First-principles data

| Compound | Symmetry | Functional | Bulk modulus [GPa] | experimental value |
|---|---|---|---|---|
| tetragonal ordered Sr₀.₅Ca₀.₅La₂InN | I4/mmm | HISS | 66 | - |
| tetragonal ordered PbS₀.₂₅Se₀.₅Te₀.₂₅ | P4/mmm | PET-OMat-S (machine-learned potential) | 42 | - |
| tetragonal Al₄Sb₂SnTe | I4̄2m | PET-OMAD-S (machine-learned potential) | 46 | - |
| cubic AsAuMg₂ | Fm3̄m | optB88-vdW | 71 | - |
| orthorhombic Al₄C₂FeMn₃Y₂ | Fmmm | PBEsol | 155 | - |
| tetragonal Ag₂S₂Sr | I4₁/amd | PBEsol | 44 | - |
| cubic Al₈NiPt₃ | Pm3̄m | HSE06 | 134 | - |
| orthorhombic B₂NiY | Amm2 | PBEsol | 138 | - |
| hexagonal SrSe (strontium selenide) | P6₃/mmc | PET-OMAD-S (machine-learned potential) | 44 | SrSe (Fm-3m): bulk modulus 46.7 GPa (298 K, isothermal) |
| cubic Au₃Zn | Pm3̄m | PBEsol | 159 | - |
| trigonal HgSeSnTe | P3m1 | PET-OMat-S (machine-learned potential) | 26 | - |
| AgSbSe | Pmn21 | PET-OMat-S (machine-learned potential) | 53 | - |
| trigonal Se₂Sr₃Te | P3̄m1 | PBEsol | 42 | - |
| Mn4Co4BiSb3 | P-43m | PBEsol | 133 | - |
| cubic NP₃Sc₄ | Pm3̄m | HISS | 120 | - |
| orthorhombic Mo₃PtTi₄ | Pmmm | MACE-MPA-0 (machine-learned potential) | 160 | - |